According to DFT (PBEsol), hexagonal ScAuO₂ (P6₃/mmc, #194) (using the ScAgO₂ cell parameters) has a CBM effective mass of 0.59 m₀.